{"formula": "CoSi₂ (cobalt disilicide)", "sg": "Fm3̄m, #225", "case": "anti-site disordering, long-range order parameter S = 0.50 (S = 1 fully ordered, S = 0 fully random), ferromagnetic starting moments", "xc": "PBEsol", "remark": "the lattice partly rebuilt itself on relaxing; a cell changed shape, which a film might not allow; not fully relaxed", "magnetic moment magnitude averaged over atoms [μ_B]": 0.02, "largest absolute magnetic moment on any atom [μ_B]": 1.27}
{"formula": "silicon (100) surface (2×1) whose dimers each carry one hydrogen atom and one OH group, with all the groups on the same side of the row", "case": "Cl atom (bonded to Si of the surface) of reacted GeCl4 (split into Cl3Ge (on Si) and Cl (on Si)), surface coverage 0.85 nm⁻²", "xc": "r²SCAN ΔSCF on r²SCAN+rVV10 geometries", "remark": "not checked against measurements; the surface is metastable, as it has a lower form; includes a rearrangement of the slab; other products may be lower", "Cl 2p3/2 binding energy shift relative to Cl bonded to Ge in gas-phase GeCl₄ [eV]": -2.82, "ΔBE_initial(Cl 2p3/2) vs. Cl bonded to Ge in GeCl₄(g) [eV]": -1.06, "final-state contribution to the Cl 2p3/2 core-level shift relative to Cl bonded to Ge in gas-phase GeCl₄ [eV]": -1.76}
{"formula": "orthorhombic Hf₀.₅Zr₀.₅O₂ slab between the (111) surfaces of two TiN electrodes, with a further 5.6 O atoms per square nanometre", "case": "added O atom (bonded to 2 Ti at 2.01 to 2.20 Å and 2 Zr at 2.18 to 2.28 Å; 1.5 Å into the orthorhombic Hf0.5Zr0.5O2 from the electrode's outer plane that the polarization points away from) at interstitial O (1.5 Å into the orthorhombic Hf0.5Zr0.5O2 from the electrode's outer plane that the polarization points away from) in a stack", "xc": "LAK ΔSCF on r²SCAN geometries", "remark": "atoms' shifts narrowly missed their lab check; one small model of the interface; the oxide has a head-to-head domain wall; includes a wider rearrangement of the stack; atoms move off their sites; the shift's zero is unsure by a few tenths of an eV", "O 1s core-level binding-energy shift relative to the mean line 3 to 5.5 Å from the metal in the defect-free orthorhombic Hf₀.₅Zr₀.₅O₂ [eV]": -1.28}
{"formula": "interstitial H near the interface of pseudomorphic Al0.25Ga0.75As on GaAs(001)", "case": "0.1 Å into the GaAs from interface 1, bonded to 1 As + 1 Ga at charge +1, bonded to 1 Ga at charge -1", "xc": "HSE06", "remark": "one site in one model; this method missed its lab check", "+1/-1 trap level above the GaAs valence band edge [eV]": 0.80, "thermodynamic transition level (+1/-1), energy below the conduction band edge of GaAs [eV]": 0.45, "+1/-1 trap level above the Al₀.₂₅Ga₀.₇₅As valence band edge [eV]": 0.93, "thermodynamic transition level (+1/-1), energy below the conduction band edge of Al₀.₂₅Ga₀.₇₅As [eV]": 0.64}